DFT results

According to DFT (r2SCAN), PdEuSb (space group Pnma, no. 62) has a crystal density of 8.85 g/cm^3, a cohesive energy per atom of 4.01 eV atom⁻¹ and a DOS(E_F) of 0.82 per eV per atom.

According to r2SCAN+rVV10, AuPtRbSe2 (space group Cmcm, no. 63) has a V/N of 26.5 Å3/atom.

At the r2SCAN+rVV10 level, MoTaO4 (space group P2/c, no. 13) shows an E_f of -2.60 eV atom⁻¹.

According to r2SCAN+rVV10, NeVOF2 (space group P4mm) has a V/N of 11.3 Å3/atom.

At the r2SCAN+rVV10 level, Cu3PSeS3 (space group P2_1, no. 4) shows a V/N of 17.7 Å3/atom.

According to DFT (r2SCAN), Ni3SiH (space group P4/mbm) has an E_f of -0.31 eV atom⁻¹.

At the DFT (r2SCAN) level, arsenopyrite-type FeAsTe shows a calculated bandgap energy of 0.31 eV.

According to r2SCAN+U, MnNiF4 (space group P2_1/c, no. 14) has an E_f of -2.61 eV atom⁻¹.